Simulation summary

ωB97M-V//ωB97X-D3(BJ) predicts that O⁺ fragment ion production via e⁻ + GeOBr → GeBr + O⁺ + 2e⁻ in the gas phase (remark: not checked against measurements) has a thermochemical threshold energy at 0 K of 17.76 eV.

r2SCAN-D4//ωB97X-D3(BJ) gives the gas-phase dissociative ionization e⁻ + PMe2(SMe) → PMe2⁺ + SMe + 2 e⁻ (remark: not checked against measurements) a thermochemical threshold energy at 0 K of 10.75 eV.

PBE0-D3(BJ)//ωB97X-D3(BJ) gives the process e⁻ + Fe(CO)₄ → Fe(CO)₃⁻ + CO (DEA, gas phase) (remark: not checked against measurements; a ground state's spin is unsure) a thermochemical threshold energy at 0 K of -0.14 eV.

CCSD(T)//ωB97X-D3(BJ) predicts that the gas-phase dissociative ionization e⁻ + AlCl(NEtMe) → AlCl⁺ + NEtMe + 2 e⁻ (remark: not checked against measurements) has a thermochemical threshold energy at 0 K of 11.14 eV.

CCSD(T)//ωB97X-D3(BJ) predicts that the gas-phase dissociative ionization e⁻ + COF2 → FCO⁺ + F + 2 e⁻ (remark: not checked against measurements) has a thermochemical threshold energy at 0 K of 14.49 eV.

PBE0-D3(BJ)//ωB97X-D3(BJ) predicts that the gas-phase dissociative electron attachment e⁻ + Zr(SMe)4 → Zr(SMe)3⁻ + SMe (remark: not checked against measurements) has a thermochemical threshold energy at 0 K of 2.63 eV.

r2SCAN-D4//ωB97X-D3(BJ) gives the gas-phase ion-pair formation e⁻ + Zr(NMe2)2(OH) → Zr(NMe2)(OH)⁺ + NMe2⁻ + e⁻ (remark: not checked against measurements) a thermochemical threshold energy at 0 K of 8.99 eV.

ωB97M-V//ωB97X-D3(BJ) gives the gas-phase dissociative electron attachment e⁻ + SiH2(nBu) → SiH(nBu) + H⁻ (remark: not checked against measurements) a thermochemical threshold energy at 0 K of 1.95 eV.

PBE0-D3(BJ)//ωB97X-D3(BJ) gives dissociative attachment of a free electron to an isolated GeI molecule producing Ge and I⁻ (remark: not checked against measurements; an atom's spin-orbit lowering may be too small) a thermochemical threshold energy at 0 K of 0.01 eV.

ωB97M-V//ωB97X-D3(BJ) gives the gas-phase reaction e + Hf(SiH₃)₄ → SiH₃⁺ + Hf(SiH₃)₃ + 2e (remark: not checked against measurements) a thermochemical threshold energy at 0 K of 10.58 eV.

B2GP-PLYP-D3(BJ)//ωB97X-D3(BJ) predicts that the gas-phase dissociative electron attachment e⁻ + TiMe → Ti⁻ + CH3 (remark: not checked against measurements) has a thermochemical threshold energy at 0 K of 2.11 eV.

CCSD(T)//ωB97X-D3(BJ) predicts that the gas-phase ion-pair formation e⁻ + SiF2(NH3) → SiF2⁻ + NH3⁺ + e⁻ (remark: not checked against measurements) has a thermochemical threshold energy at 0 K of 10.50 eV.